Calculated properties

Q: What does PBEsol give for Mg2 S1 Te3 Zn2 (space group Pmm2, no. 25)?
A: The density is 4.423 g/cm³, the mean distance to the nearest neighbour is 2.535 Å, the lattice constant a is 4.257 Å, the lattice constant b is 8.645 Å, the lattice constant c is 6.062 Å and the mean distance from Zn to its 4 nearest neighbours is 2.579 Å.